Computed values

compound & symmetry & theory & magnetization M [μB/atom] \\
\hline
orthorhombic Cs4HgNi3F12 & Cmmm & r2SCAN & 0.10 \\